Task: estimate the r2SCAN result for Pt2PdTi5 (P-4m2).
Answer: imaginary dielectric function ε2 (interband only) at 3 eV 18 and imaginary dielectric function ε2 (interband only) at 5 eV 11

Task: estimate the r2SCAN+SOC result for Bi2Rb2O5 (P1).
Answer: magnitude of the valence-band spin splitting 9 meV, SOC-induced conduction-band spin splitting 35 meV and coefficient α of the linear-in-k spin splitting in the conduction band 0.25 eV Å

Q: What does r2SCAN give for SrBiO3 (R3)?
A: The single-crystal elastic constant C11 is 168 GPa, the single-crystal elastic constant C12 is 107 GPa, the single-crystal elastic constant C13 is 58.5 GPa, the single-crystal elastic constant C33 is 112 GPa, the single-crystal elastic constant C44 is 40.8 GPa and the single-crystal elastic constant C14 is -0.7 GPa.

Task: estimate the r2SCAN result for Y3Mg2In4 (C2/m).
Answer: mean atoms-in-molecules (AIM) charge on Y 1.38 e, mean atoms-in-molecules (AIM) charge on Mg 1.33 e and mean atoms-in-molecules (AIM) charge on In -1.70 e

Task: estimate the HSE06 result for Zn2NaRb7O6 (P-1).
Answer: calculated band-gap energy 3.07 eV

Task: estimate the r2SCAN result for LaNi2Ga (Pmma).
Answer: electric field gradient Vzz at La -1.71 ×10²¹ V/m², asymmetry parameter η of the La EFG tensor 0.30, magnitude of the La quadrupole coupling constant 8.53 MHz, highest La NQR frequency 1.81 MHz, electric field gradient Vzz at Ga 4.70 ×10²¹ V/m² and asymmetry parameter η of the Ga EFG tensor 0.39

Q: What does r2SCAN give for Ni6Mg3Si2 (Im-3m)?
A: The abs. cross section per particle volume (small sphere in water, 400–700 nm) is 20 μm²/μm³ and the abs. cross section per particle volume (small sphere in water, 700–1350 nm) is 4.7 μm²/μm³.

Task: estimate the r2SCAN result for GaReSi (P4/nmm).
Answer: electric field gradient Vzz at Re -19.3 ×10²¹ V/m², asymmetry parameter η of the Re EFG tensor 0.00, magnitude of the Re quadrupole coupling constant 904 MHz, highest Re NQR frequency 271 MHz, electric field gradient Vzz at Ga -3.62 ×10²¹ V/m² and asymmetry parameter η of the Ga EFG tensor 0.00